At the r²SCAN level, an O atom (bonded to 1 Ga and 2 Zn; 3.20 Å from the defect) at interstitial H (charge +1; as a hydroxyl; nearest metals Ga at 2.6 Å, In at 2.7 Å, In at 2.8 Å, In at 2.9 Å and Zn at 3.3 Å) in amorphous In-Ga-Zn oxide (In:Ga:Zn = 5:1:6) (remark: such values missed their lab check; a learned potential made the glass) shows a C_Q(¹⁷O) of 5.13 MHz and an EFG tensor asymmetry of 0.81.

At the RPBE//rev-vdW-DF2 level, CH3CH2I adsorbed on Ru(0001) precovered with 3.1 Me-amd per nm² (1.59 nm² cell, Me-amd: N,N'-dimethylacetamidinate) (remark: the same calculation in rev-vdW-DF2 missed its lab check on clean surfaces; the clean surface's cell may differ in width) shows a change in adsorption energy relative to the clean surface (positive = weaker binding) of 1.90 eV.

At the RPBE//r²SCAN+rVV10 level, the etch step *TiF + *O + HF(g) + H2O(g) → *TiF-F + *O-H + H2O(g), where F is shared with Ti (HF splitting its H-F bond over TiF and O, with H2O as the proton's relay) on fluorinated TiO2(101) (anatase) bearing 5.2 terminal F/nm² and 5.2 bridging F/nm² (at a site with one Ti that starts bonded to O at 1.86, O at 1.93, O at 1.93, O at 1.96, O at 2.00 and F at 1.98 Å, 1.16 nm² cell) (remark: not checked against measurements; a barrierless path may exist; a higher saddle may lie on the way; the saddle covers only a later part of the step) shows an E(TS) − E(adsorbed reactants) of 1.25 eV, a saddle-point energy relative to the separated-reactant asymptote of 1.08 eV and an overall energy barrier (largest increase from any state to a subsequent one, including desorption) of 1.46 eV.

At the DD-r²SCAN level, Pt on a lattice site (Pt_C) in cubic C (space group Fd-3m, no. 227) (lowest formation energy configuration for each q) (remark: the spin is unsure) shows a relaxation volume of the defect with charge 0 of 14.4 Å^3, a minimum dE_f/dε over defect orientations for biaxial tensile strain in the (001) plane, charge state 0 of -906 meV/%, a largest (most positive or least negative) strain derivative of the formation energy among defect orientations, (001) biaxial tension, q = 0 of -675 meV/%, a strain derivative of the defect formation energy for uniaxial stress along [110] (tensile strain positive), charge state 0, minimum over defect orientations of -628 meV/% and a strain derivative of the defect formation energy for uniaxial stress along [110] (tensile strain positive), charge state 0, maximum over defect orientations of -268 meV/%.

At the harmonic transition-state theory on optB88-vdW//rev-vdW-DF2 level, the formation of SiH2N(CH3)2* and H* from SiH3N(CH3)2* on the Ni/Si-terminated NiSi(111) slab with N(CH3)2 preadsorbed at a surface density of 3.5 nm⁻² (in-plane cell area 1.16 nm²) (remark: the same calculation in rev-vdW-DF2 missed its lab check on clean surfaces' barriers; the barrier may be far too high, as the path may not begin at the reactant's lowest pose; getting through the layer probably has a higher barrier; may be too fast, as any rise to the separated fragments isn't counted) shows a common logarithm of the reaction probability per surface collision from the gas phase at 300 °C, layer blocking not included of -7.8.

According to PBEsol ΔSCF on r²SCAN+rVV10 geometries, a C atom (in C7H6O; bonded to H and 2 C; one of 5 alike) of reacted benzaldehyde (turned into C8H9O (with CH3 from the slab, on Si)) on OSiMe3- and OH-terminated amorphous SiO2 (2.1 and 2.1 per nm², respectively) (θ = 0.69 nm⁻²) (remark: not checked against measurements; one small patch, and a learned potential made the glass; the surface is metastable, as it has a lower form; other products may be lower) has a core-level C 1s binding-energy shift (relative to C bonded to H and 2 C in gaseous benzaldehyde, a mean over 5 such atoms) of -1.52 eV.

At the r²SCAN+rVV10//rev-vdW-DF2 level, Ir(EtCp)(cod) adsorbed on Ir(211) precovered with 7.7 O per nm² (1.82 nm² cell, cod: 1,5-cyclooctadiene) (remark: the same calculation in rev-vdW-DF2 missed its lab check on clean surfaces) shows an energy of adsorption (negative = exothermic) of -2.73 eV.

According to rev-vdW-DF2, S adsorbed on Ti(0001) (1.9 × 10¹⁴ S atoms/cm², lowest-energy position) (remark: magnetic, but relaxed without spin) has a vertical position of S above the clean surface's outermost atoms of 1.54 Å, a shortest d(S–Ti) of 2.36 Å and an atoms-in-molecules (AIM) charge of sulfur of -1.17 e.

According to PBEsol (partly with r²SCAN force constants) + T-matrix and Boltzmann transport, Co on a lattice site (Co_Ge) in Ge (charge state q = 0, spin S = 1/2, defect density 1×10²⁰ cm⁻³) (remark: the same calculation in r2SCAN missed its lab check; leaves out scattering by the defect's spin or reorientation; from a small supercell, whose images affect the defect strongly; the host's gap nearly or wholly closes in this functional; sensitive to a small gap between the defect's levels) has a phonon thermal conductivity at 300 K with the defect's mass mismatch but unchanged force constants of 49.4 W/(m·K) and a LTC at 300 K with the defect modelled solely by changes in interatomic force constants of 29.4 W/(m·K).

According to ωB97M-V/SMD//B3LYP-D4, the aqueous cleavage of the Si-N bond of Si(NH2)2(OH)-NHSiH3 (a cluster model of silicon nitride) by H3PO4 with H3O⁺ (3 further explicit waters, etchant at 1 mol/L, its parts already together, associative path) (remark: this method missed its lab check) has a ΔG(INT3, adduct) vs. separated reactants at 25 °C of -68.4 kJ/mol.

At the harmonic transition-state theory on RPBE//rev-vdW-DF2 level, the reaction AlH(N(CH3)3)* → AlH* + N(CH3)3* on Al/Cu-terminated θ-CuAl2(101) shows a decadic logarithm of the forward rate coefficient in s⁻¹ at 200 °C of 6.8, a decadic logarithm of the forward rate coefficient in s⁻¹ at 300 °C of 8.0, a decadic logarithm of the forward rate coefficient in s⁻¹ at 400 °C of 8.9 and a 300 °C reverse rate constant per site at unit coverages, log10(k/s⁻¹) of 9.5.

According to a mean-field microkinetic model on optB88-vdW//rev-vdW-DF2 (worse than guessing on published processes), a thermal ALD process for Mo2N with a MoI4 dose, then a N2H4 dose, on Mo/N-terminated β-Mo2N(001) (doses: 10 Pa for 2 s then 100 Pa for 10 s, with 5 s purges) (remark: this model missed its lab check; the model lacks some of a nitride's states, so a lack of growth may be false; growth from the precursor alone may be false; saturation is unsure, as dense layers rebuild the surface; self-limited growth, off the film's composition) has a net growth per cycle (GPC) of Mo at 300 °C of 3.6 atoms/nm² and a net growth per cycle (GPC) of N at 300 °C of 3.6 atoms/nm².

According to r²SCAN+rVV10, pyridine adsorbed on fluorinated bixbyite In2O3(111), with 10.1 F per nm² (0.56 intact molecules per nm²) (remark: one of several forms of this termination) has a total Bader charge summed over the adsorbate atoms, net of nuclear charge of 0.18 e and a vacuum-level change caused by the adsorbate of -0.91 eV.

At the HSE06 level, Al_Si near the interface of SiO2 with the polar (0001) and (000-1) faces of 4H-SiC (5.9 Å inside 4H-SiC from interface 1, where its Si face (0001) meets SiO2, site bonded to 4 C) (remark: one site in one model; this method missed its lab check) shows a C-13 isotropic hyperfine constant (A_iso) on the maximum-spin atom, charge state 0 of 36.6 MHz.

According to binary-encounter-Bethe (BEB) theory on G0W0 levels//ωB97X-D3(BJ), gaseous Cr(CO)5(NH3) (name: amminepentacarbonylchromium) (remark: not checked against measurements) has a rate coefficient for ionization by electron impact (Maxwell–Boltzmann distribution, k_BT_e = 2 eV) of 9.8e-16 m³/s, a rate coefficient for ionization by electron impact (Maxwell–Boltzmann distribution, k_BT_e = 3 eV) of 5.4e-15 m³/s, a rate coefficient for ionization by electron impact (Maxwell–Boltzmann distribution, k_BT_e = 5 eV) of 2.9e-14 m³/s and a rate coefficient for ionization by electron impact (Maxwell–Boltzmann distribution, k_BT_e = 10 eV) of 1.4e-13 m³/s.

At the HSE06 level, interstitial O near the SiO2/GaN interfaces on both polar faces (6.2 Å into the amorphous SiO2 from interface 1, the Ga face, (0001), of GaN against SiO2, bonded to 1 O + 1 Si at charge +1, bonded to 1 Ga + 1 Si at charge -2) (remark: one site in one model; shallow levels aren't counted; its depth differs with its charge) shows a charge state with minimum formation energy at the GaN VBM of 1 e and a lowest-energy charge state with the Fermi level at the GaN CBM of -2 e.

According to r²SCAN, an In atom (bonded to 6 O; 3.63 Å from the defect) at an O vacancy (charge +2; the missing O was bonded to 2 In and 2 Ga; nearest metals Ga at 2.3 Å, In at 2.4 Å, Ga at 2.4 Å, In at 2.4 Å and Ga at 3.3 Å) in amorphous indium-gallium oxide (1:2 In:Ga) (remark: such values missed their lab check, which had only other elements; a learned potential made the glass) has an indium-115 quadrupolar coupling C_Q of -324 MHz and an EFG tensor asymmetry of 0.26.

At the r²SCAN level, an O atom (bonded to 2 Ga and 1 Zn; 3.18 Å from the defect) at interstitial H (charge -1; as a hydroxyl; nearest metals Zn at 2.6 Å, Ga at 2.6 Å, Zn at 2.7 Å, Zn at 2.8 Å and Ga at 2.9 Å) in amorphous gallium-zinc oxide (1:1 Ga:Zn) (remark: not checked against measurements; a learned potential made the glass; metals trap two of the electrons; without the cell's charged background, about 0.2 eV higher per unit of positive charge; with the core hole its sign may differ) shows an O 1s binding energy shift without final-state effects, relative to the O average in the defect-free film of -0.31 eV and an initial-state O 1s core-level binding energy shift relative to the same atom in the defect-free structure of -0.33 eV.

At the r²SCAN + T-matrix and Boltzmann transport level, a substitutional Ni impurity at the Si site (Ni_Si) in 4H-SiC (4H phase, 1×10²⁰ defects/cm³ on Si h sites, -2 charge state, spin moment 2 μB each, excluding scattering by free carriers) (remark: this method missed its lab check on dopants that give free carriers; the defect's scattering is probably a little low; leaves out scattering by the defect's spin or reorientation) shows an average inverse phonon lifetime due to defects at 2 THz of 0.69 ns⁻¹, an average inverse phonon lifetime due to defects at 3 THz of 5.1 ns⁻¹, an average inverse phonon lifetime due to defects at 4 THz of 43 ns⁻¹, an average inverse phonon lifetime due to defects at 6 THz of 240 ns⁻¹, an average inverse phonon lifetime due to defects at 8 THz of 110 ns⁻¹ and an average inverse phonon lifetime due to defects at 12 THz of 100 ns⁻¹.

According to r²SCAN, a Zn atom (bonded to 4 O; 3.75 Å from the defect) at interstitial H (charge +1; as a hydroxyl; nearest metals Zn at 2.4 Å, Zn at 2.5 Å, Zn at 2.5 Å, Zn at 2.6 Å and Zn at 2.6 Å) in amorphous gallium-zinc oxide (1:5 Ga:Zn) (remark: such values missed their lab check; a learned potential made the glass) has a QCC C_Q for Zn-67 of 19.9 MHz and an EFG tensor asymmetry of 0.84.

At the r²SCAN on HSE06 geometries level, the complex formed by a substitutional Si impurity at the In site and a substitutional O impurity at the P site (Si_In–O_P) in In1 P1 (+1 charge state, S = 1/2, symmetry close to Cs) (remark: this charge is never the stable one) shows a total net spin on indium atoms of 0.55 electrons, a total net spin on oxygen atoms of 0.08 electrons, a total net spin on phosphorus atoms of 0.36 electrons and a total net spin on silicon atoms of 0.01 electrons.

According to LAK on r²SCAN geometries, an In atom (bonded to 6 O; 3.95 Å from the defect) at an O vacancy holding one H (charge -1; as H on metal; the missing O was bonded to 3 In; nearest metals In at 1.8 Å, In at 2.1 Å, In at 2.7 Å, In at 3.5 Å and In at 3.6 Å) in amorphous indium-zinc oxide (2:1 In:Zn) (remark: such values missed their lab check, which had only other elements; a learned potential made the glass; it may ionize in a larger cell; metals trap two of the electrons, and in HSE06 such forms are almost never as stable as charge +1) has an indium-115 quadrupolar coupling C_Q of -166 MHz.

At the harmonic transition-state theory on optB88-vdW//rev-vdW-DF2 level, the bond-breaking step that turns adsorbed CH3O into adsorbed HCHO plus hydrogen adatom on Si/Ti-terminated Ti5Si3(0001) (remark: the same calculation in rev-vdW-DF2 missed its lab check on barriers; the program warned about an electronic state) shows a decadic logarithm of the forward rate coefficient in s⁻¹ at 200 °C of 3.2, a decadic logarithm of the forward rate coefficient in s⁻¹ at 300 °C of 4.7, a decadic logarithm of the forward rate coefficient in s⁻¹ at 400 °C of 5.8 and a 300 °C reverse rate constant per site at unit coverages, log10(k/s⁻¹) of -1.3.

At the DD-PBE0 level, interstitial H in amorphous InGaZnO4 of low density (4.75 g/cm³) (168-atom sample no. 7, Fermi level at the conduction band minimum, against ½H2) (remark: a learned potential made the glass; not checked against measurements) shows a minimum E_form over sites (q = -1, non-hydride structures omitted at q = -1) of -0.43 eV.